DFT results

r2SCAN+rVV10 predicts that CsPuSn2Br8 [P-1] has an energy of formation of -1.4 eV per atom.

r2SCAN+U gives PuUTl₂Br₈ [P2/m] a nearest neighbours (Pu–Br) of 2.82 Å, a nearest neighbours (U–Br) of 2.87 Å and a nearest neighbours (Tl–Br) of 3.26 Å.

DFT (r2SCAN) gives AlAu₄Li [C2/m] a volume of 16 Å³ per atom.

DFT (r2SCAN) predicts that FeSc₂La [P4/mmm] has a reflectance (450 nm) of 55 %, a reflectance (550 nm) of 59 %, a reflectance (633 nm) of 61 % and a reflectance (650 nm) of 61 %.